r2SCAN+rVV10 predicts that a shorted capacitor of polar (Pca21) Hf0.5Zr0.5O2 (111) between Pt(111) electrodes (6 cation planes thick, ordered alloy, fcc Pt strained to fit the film, abrupt single-domain model, polarization counted from cubic fluorite, with 1 O removed for each outermost cation at its top interface, polarized toward the top interface, at the interface that the polarization points away from) (remark: not checked against measurements; an electrode reconstructed; the film became polar in the plane at an interface) has an interface distance d from the film's terminal cations to the electrode's first atomic layer of 3.00 Å, a buckling of the interfacial electrode plane of 0.18 Å, a net Bader charge on the half of the electrode adjacent to the interface of 0.06 e/nm², a mean Bader charge on the outermost oxygen atoms of the film of -1.22 e and a height of the film's outermost O atom relative to its last cation plane of 1.06 Å.
r2SCAN-D4/SMD//B3LYP-D4 with 12 explicit outer waters gives the aqueous half-reaction [TiOCl4(H2O)]²⁻ + H⁺ + e⁻ ⇌ [TiCl4(OH)(H2O)]²⁻ (remark: the method's mean absolute error on like measurements is 0.30 V) a standard potential E° vs. SHE of -0.36 V.
r2SCAN+rVV10 predicts that Pca21 ZrO$_{2}$ with S replacing 1.56% of the anions (zero stress, Zr$_{32}$O$_{63}$S supercell, single domain, axis 1 ∥ long axis, axis 3 ∥ P (fluorite reference)) (remark: not checked against measurements) has a piezoelectric stress constant e33 of -1.71 C m⁻², a piezoelectric stress constant e31 of -1.64 C m⁻², a piezoelectric stress constant e32 of -1.92 C m⁻², a piezoelectric stress constant e15 of -0.26 C m⁻² and a piezoelectric stress constant e24 of 0.74 C m⁻².
r2SCAN on HSE06 geometries gives the (Sr$_\text{Hf}$ + Sc$_\text{Hf}$) complex in ordered Hf$_{0.5}$Zr$_{0.5}$O$_{2}$ (No. 7) (polar orthorhombic phase, Hf and Zr in alternate (001) planes, charge 0, spin 1/2, about C1 symmetry, nucleus: O with 1 O at 2.08 Å, 1 Hf at 2.10 Å, 1 Zr at 2.12 Å and 1 Sr at 2.32 Å, with the most spin) (remark: a lower, rearranged state exists; in a test radical the isotropic part was over 25% off the all-electron value) an isotropic ¹⁷O HFCC of -87.5 MHz and an axial component of the ¹⁷O hyperfine tensor, (A∥ − A$_{iso}$)/2 of -92.4 MHz.
PBEsol predicts that Sb ad-cluster of 3 atoms on Ag(111) (most stable configuration found, no reaction with the surface) (remark: the same calculation in r2SCAN+rVV10 missed its lab check) has an energy gain per atom on clustering of isolated adatoms (positive if clustering is favourable) of 0.44 eV, a reaction energy for cluster(N) → cluster(N−1) + isolated adatom, all adsorbed of 0.85 eV and an average energy per atom needed to remove all atoms of the cluster from the surface to vacuum as free atoms of 3.43 eV.
DLPNO-CCSD(T)/CBS//B3LYP-D4 plus ωB97M-V/SMD solvation gives Si–Si bond cleavage in the silicon cluster model Si(SiH$_{3}$)F$_{2}$-SiH$_{3}$ by two HF molecules in aqueous solution (1 M pre-complexed etchant, +3 explicit H2O, associative route) (remark: this method missed its lab check) a relative Gibbs energy of the pre-reactive complex (25 °C, separated reactants as zero) of 32.0 kJ mol⁻¹.
HSE06+D3(BJ) gives a vacancy on a W site near the interface of amorphous HfO$_{2}$ on monolayer WS$_{2}$ (depth 3.1 Å in the WS$_{2}$ monolayer from interface 2, 6 S neighbours) (remark: one site in one model; the carrier is trapped on other atoms nearby; this method missed its lab check) an E$_{t}$ − E$_{v}$ (-2/-3), a-HfO$_{2}$ of 3.15 eV and a trap depth below the conduction band of amorphous HfO$_{2}$, -2/-3 transition of 2.41 eV.
HISS gives a terminal O atom attached to only one Si near the a-SiO$_{2}$/monolayer MoS$_{2}$ heterointerface (depth in a-SiO$_{2}$ = 0.8 Å, relative to interface 2) (remark: one site in one model; includes a wider rearrangement of the stack; the same calculation in HSE06 missed its lab check) an ε(+1/-1) − E$_{VBM}$ (monolayer MoS$_{2}$) of 0.93 eV.
TASK on r2SCAN geometries predicts that cubic BN (F-43m) with Si on 1.56% of the N sites (1.3×10²¹ cm⁻³) (periodic array of neutral dopants, at the undoped r2SCAN lattice, site symmetry 3m, no spin-orbit coupling) (remark: not checked against measurements; another form is close in energy, and other methods may prefer it) has a normalized valence-band group velocity (to the undoped band), corrected for dopant-superlattice folding, at the one-hole-per-dopant level of 0.82, a spectral weight retained by the unfolded valence band at the level one hole per dopant would reach of 81 %, a valence-band weight on Si at the depth one hole per dopant would empty the band to of 0.9 % and a valence-band character on the replaced host atom in the undoped crystal at the one-hole-per-dopant Fermi level of 1.3 %.
r2SCAN+rVV10 predicts that O adsorbed at 4.4 per nm² on H-terminated Ge(110) (one H on each top Ge) (1.36 nm² slab cell) has a no. of broken back bonds (whole cell) of 0.
r2SCAN+rVV10 predicts that a C atom (bonded to 3 H and O) of intact adsorbed SiMe3(OMe) on TaN(100) (cubic, clean, distorted) (at a coverage of 0.65/nm²) (remark: the thin slab distorts; the surface is metastable, as it has a lower form; at best metastable, as a reacted form is lower) has a C-H bond distance of 1.09 Å, a C-O bond distance of 1.45 Å and a Δz above the uppermost heavy atom of the adsorbate-free surface of 2.2 Å.
r2SCAN gives an O atom (bonded to 3 Ga; 3.15 Å from the defect) at interstitial H (charge -1; as a hydroxyl; nearest metals Ga at 2.3 Å, Ga at 2.8 Å, Ga at 2.8 Å, Ga at 2.8 Å and Ga at 3.2 Å) in amorphous In-Ga oxide (In:Ga = 1:5) (remark: such values missed their lab check; a learned potential made the glass; the structure isn't a minimum in HSE06; metals trap two of the electrons, and in HSE06 such forms are almost never as stable as charge +1; the sign means little, as η is near 1) a ¹⁷O quadrupolar coupling constant C_Q of 3.26 MHz and a quadrupolar asymmetry parameter η$_{Q}$ of 0.99.
r2SCAN+rVV10 predicts that the band of the antisymmetric C-H stretch of CH3 bonded to three Ru (2 modes per cell) at the reacting site after the step GaMe3 → GaMe2* + Me* on bare Ru(0001) (1.0 nm² cell) (remark: not checked against measurements; the product may have lower forms) has an IR intensity per cell with the field normal to the surface of 0.1 km/mol.
r2SCAN+rVV10//rev-vdW-DF2 predicts that the reaction Al(CH3)3* → Al(CH3)2* + CH3* on Al/Ni-terminated NiAl(110) precovered with 3.0 (EtCp) per nm² (slab cell with a surface area of 1.64 nm²) (remark: the same calculation in rev-vdW-DF2 missed its lab check on clean surfaces' barriers; the saddle has no imaginary mode on a rigid slab; the layer rearranges into a higher form than its reference, and a lower one may exist) has a reverse barrier height, E$_{b}$,rev, from products at infinite separation on the surface of 0.53 eV.
binary-encounter-Bethe (BEB) theory on Hartree-Fock orbitals with an ωB97M-V threshold predicts that gaseous Ru(allyl) (name: (allyl)ruthenium) (remark: not checked against measurements) has a total electron impact ionisation cross-section at 8 eV of 0.145 Å².
PBEsol on HSE06 geometries gives the (Sc$_\text{Hf}$ + Mg$_\text{Hf}$) complex in ferroelectric orthorhombic HfO$_{2}$ (charge 0, spin 1/2, about C1 symmetry, nucleus: Sc with 6 O at 2.02 to 2.26 Å, part of the defect, 4.17 Å from the atom with the most spin) (remark: a lower, rearranged state exists; the electron may be partly the host's own) a Voronoi spin population of the atom of 0.001 electrons.
r2SCAN gives the (Si$_\text{Zr}$ + Mg$_\text{Zr}$) complex in m-ZrO$_{2}$ (charge -2, C1 symmetry, local vibrational mode: the 2nd highest of 3, mainly a stretch of O-Si) (remark: the structure may be metastable in r2SCAN) a normalized kinetic energy distribution (KED) weight in the mode for a neighboring O atom 1.64 Å away from the defect's Si of 0.62, a fraction of the mode's kinetic energy localized on the defect's Si atom of 0.27 and a normalized kinetic energy distribution (KED) weight in the mode for a neighboring O atom 1.65 Å away from the defect's Si of 0.02.
r2SCAN gives an O atom (bonded to 1 In, 1 Ga and 2 Zn; 3.18 Å from the defect) at an O vacancy (charge +2; the missing O was bonded to 1 In and 2 Ga; nearest metals Ga at 2.4 Å, In at 2.5 Å, Ga at 2.5 Å, Zn at 2.9 Å and Zn at 3.3 Å) in a-In–Ga–Zn–O with cation ratio In:Ga:Zn = 1:3:2 (remark: such values missed their lab check; a learned potential made the glass) a ¹⁷O quadrupolar coupling constant C_Q of 2.24 MHz and a quadrupolar asymmetry parameter η$_{Q}$ of 0.34.
ωB97M-V/C-PCM//B3LYP-D4 predicts that the aqueous cleavage of the Ge-O bond of Ge(OH)3-OGe(OH)3 (a cluster model of GeO2) by OH⁻ (4 further explicit waters, etchant at 1 mol/L, associative path) (remark: this method missed its lab check; the change with temperature is unreliable) has a log10 of the Eyring rate constant per bond (s⁻¹) at 80 °C and 1 M etchant of 7.8.
r2SCAN on r2SCAN+rVV10 geometries gives the reaction La-O + HCl → La-Cl + H-O of one molecule with one La-O bond in a-LaAlO$_{3}$ (one 2.5 Å bond, chosen for its low-lying saddle point, between the attacked La (bonded to 6 O) and the leaving O (bonded to 1 Al and 3 La, at 91°, 111° and 141° to the bond)) (remark: the same calculation in r2SCAN+rVV10 missed its lab check on reaction energies; a learned potential made the glass; other bonds change too; the search is unsure in glasses with a metal; the molecule falls apart with no barrier) a reaction energy relative to the gas-phase molecule and the pristine glass (negative = exothermic) of -0.77 eV.
PBEsol predicts that In-doped orthorhombic Pbcn HfO$_{2}$ with 6.25% of cation sites doped and charge-compensating O vacancies on 1.56% of O sites (0% biaxial strain relative to the polar phase's (001) plane, lowest-energy orientation for this phase, one Hf$_{30}$In$_{2}$O$_{63}$ SQS cell) (remark: not checked against measurements) has a shortest axis of the pseudocubic unit cell of 5.028 Å, an intermediate axis length of the pseudocubic unit cell of 5.231 Å and a longest pseudocubic axis of 5.592 Å.
transition-state theory with Eckart tunneling on PW6B95-D3(BJ)//ωB97X-D3(BJ) predicts that BBr$_{2}$OCH$_{3}$ + CH$_{3}$OH → BBr(OCH$_{3}$)$_{2}$ + HBr (gas-phase protonolysis) (remark: the same calculation in ωB97M-V missed its lab check on rates) has a log10 rate constant (cm3 molecule-1 s-1, 100 °C, high-P limit) of -16.3, a log10 rate constant (cm3 molecule-1 s-1, 200 °C, high-P limit) of -16.0, a log10 rate constant (cm3 molecule-1 s-1, 300 °C, high-P limit) of -15.8 and a log10 rate constant (cm3 molecule-1 s-1, 400 °C, high-P limit) of -15.7.
HSE06 on r2SCAN geometries gives an In atom (bonded to 6 O; 3.62 Å from the defect) at interstitial H (charge -1; as H on metal; nearest metals In at 1.8 Å, In at 2.1 Å, In at 2.8 Å, Ga at 3.1 Å and In at 3.2 Å) in a-In–Ga–Zn–O with cation ratio In:Ga:Zn = 2:1:1 (remark: such values missed their lab check, which had only other elements; a learned potential made the glass; usually not the lowest form at this charge) a C_Q (e²qQ/h) of ¹¹⁵In of 169 MHz.
LAK on r2SCAN geometries gives a Zn atom (bonded to 4 O; 2.89 Å from the defect) at interstitial H (charge -1; as H on metal; nearest metals Zn at 1.7 Å, Ga at 2.0 Å, In at 2.2 Å, In at 2.3 Å and Zn at 2.9 Å) in a-In–Ga–Zn–O with cation ratio In:Ga:Zn = 2:3:1 (remark: such values missed their lab check; a learned potential made the glass; usually not the lowest form at this charge) a C_Q (e²qQ/h) of ⁶⁷Zn of 22.6 MHz.